Calculated properties

Crystal; Method; Lowest Γ-point phonon frequency excluding acoustic modes (imaginary reported as negative) [cm⁻¹]
tetragonal PdF2; DFT (r2SCAN); -174.7